DFT results

Crystal, Symmetry, Theory, ΔHf [eV/atom]
zirconium molybdate (ZrMo2O8), "P-3m1, no. 164", rev-vdW-DF2, -2.47
Mn2Sb2O7, Fd-3m, r2SCAN, -1.68
Mg2HgSe3, "Cmc21, no. 36", r2SCAN, -1.06
La3Ga4, "Immm, no. 71", r2SCAN, -0.74
ZrSnSe4, "P2/m, no. 10", HSEsol, -0.92
Ca7PdSn16O32, "Cm, no. 8", r2SCAN, -1.97
Sr2ZnAsN, "P21/m, no. 11", r2SCAN+rVV10, -1.02
Pd4Ag5, "I4/mmm, no. 139", r2SCAN, -0.07
scandium niobate (ScNbO4), "Cmc21, no. 36", r2SCAN, -3.22
YPd2Ga, "Pnma, no. 62", r2SCAN, -0.92
LaRhSn, "P-62m, no. 189", r2SCAN, -0.94
GaTi7N8, Fm-3m, r2SCAN, -1.65
Ca5Ti2N6, "C2/c, no. 15", HSE06, -1.21
Y2SiS, "I41/amd, no. 141", r2SCAN, -1.62
LaCo2As2, "I4/mmm, no. 139", PBEsol, -0.80
PbGeS2, "Pmc21, no. 26", r2SCAN+rVV10, -0.48